Computed values

We ran PW91 on a (010)-oriented surface of W2Co2BP (Pmn21) (film 5.8 angstroms in thickness) and found that its work function is 4.98 eV.